## byströmite (MgSb<sub>2</sub>O<sub>6</sub>)
HSE06, on the structure from r²SCAN+rVV10 results
electronic contribution to the relative permittivity at the HSE06 level: 3.67

## Pt(CN)2 [Cm]
HSE06, on the structure from r²SCAN results
electronic contribution to the relative permittivity at the HSE06 level: 3.26

## BiTaO<sub>2</sub>F<sub>4</sub> [I-4m2, no. 119]
HSE06, on the structure from r²SCAN results
electronic contribution to the relative permittivity at the HSE06 level: 3.70

## Sr4SnO6 [R-3c]
HSE06, on the structure from r²SCAN results
electronic contribution to the relative permittivity at the HSE06 level: 3.48